First-principles data

Within r2SCAN+rVV10, monoclinic C10H12CuN2O8S2 (space group P2_1/c) is found to have a mean Bader basin volume (N) of 12.4 Å³, a mean Bader basin volume (H) of 4.4 Å³, a mean Bader basin volume (Cu) of 9.7 Å³, a mean Bader basin volume (C) of 10.1 Å³, a mean Bader basin volume (O) of 17.2 Å³ and a mean Bader basin volume (S) of 5.0 Å³.
Within DFT-r2SCAN, cubic magnesium palladium copper silicide (MgPdCuSi) (space group F-43m) is found to have an interband ε2 (0.5 eV) of 32, an interband ε2 (0.75 eV) of 5.8, an interband ε2 (1 eV) of 1.6, an interband ε2 (1.25 eV) of 0.77, an interband ε2 (1.5 eV) of 0.69 and an interband ε2 (2 eV) of 8.1.
triclinic ZnInGaSe3S (space group P1) was studied in r2SCAN+rVV10, where its formation energy equals -0.77 eV per atom.
orthorhombic Y5Ge2Sb2 (space group Cmce) was studied in r2SCAN+rVV10, where its states at the Fermi level per eV per atom of its element (Y 4d) equals 1.23, its states at the Fermi level per eV per atom of its element (Ge 4s) equals 0.005, its states at the Fermi level per eV per atom of its element (Ge 4p) equals 0.087, its states at the Fermi level per eV per atom of its element (Sb 5s) equals 0.009 and its states at the Fermi level per eV per atom of its element (Sb 5p) equals 0.070.
Within DFT-r2SCAN, Ni2In-type MnNiGe is found to have a quadrupole coupling size (Ni) of 8.94 MHz, a highest NQR line (Ni) of 4.71 MHz, a field gradient Vzz (Ge) of 12.7 ×10²¹ V/m², a field gradient's asymmetry (Ge) of 0.09, a quadrupole coupling size (Ge) of 60.2 MHz and a highest NQR line (Ge) of 10.0 MHz.
Within DFT-r2SCAN, orthorhombic V-Mo compound VMo5 (space group Cmmm) is found to have a permittivity at 633 nm (ε1) of -0.63 and a permittivity at 633 nm (ε2) of 29.
Within DFT-r2SCAN, La5CoAu2N (space group Cmc21) is found to have a states at Fermi level with spin-orbit coupling of 0.66 per eV per atom.
rhombohedral Sr-Pd-In compound Sr3Pd8In (space group R3m) was studied in DFT-r2SCAN, where its mean Bader charge (Sr) equals 1.33 e, its mean Bader charge (Pd) equals -0.55 e and its mean Bader charge (In) equals 0.41 e.
Within r2SCAN shifted to the HSE06 gap, tetragonal LaCuOTe (space group P4/nmm) is found to have a refractive index at 589 nm (across c) of 3.03 and a refractive index at 589 nm (along c) of 2.90.
Sr3BiAs (space group P21/c) was studied in r2SCAN+rVV10, where its electron effective mass equals 0.18 electron masses.
rhombohedral sodium nickel rhodium fluoride (Na2NiRh3F12) (space group R-3m) was studied in r2SCAN+U, where its volume equals 15.9 Å³ per atom.
orthorhombic Cu-Ag-Zn compound CuAgZn (space group Imm2) was studied in DFT-r2SCAN, where its interband ε2 (0.5 eV) equals 14, its interband ε2 (0.75 eV) equals 16, its interband ε2 (1 eV) equals 31, its interband ε2 (1.25 eV) equals 16, its interband ε2 (1.5 eV) equals 6.6 and its interband ε2 (2 eV) equals 2.0.
Within DFT-r2SCAN, monoclinic barium aluminum silicide (Ba5Al2Si7) (space group C2/m) is found to have a volume of 28.1 Å³ per atom.
Within DFT-r2SCAN, orthorhombic copper gold antimonide (CuAu14Sb) (space group Amm2) is found to have an electrons per atom (filled shells, Sb 5p) of 3.5 and a band centre from the Fermi level (filled shells, Sb 5p) of -4.54 eV.
Within r2SCAN shifted to the HSE06 gap, CsAgBe2F6 (space group C2/c) is found to have a refractive index at long wavelengths of 1.47, an electronic permittivity of 2.17, a refractive index at 589 nm of 1.48, a birefringence at long wavelengths of 0.016, a birefringence at 589 nm of 0.017 and a Abbe number of 88.
K2Hg3Br8 (space group C2/m) was studied in r2SCAN+rVV10, where its calculated least direct gap equals 2.89 eV and its calculated band gap with spin-orbit coupling equals 2.60 eV.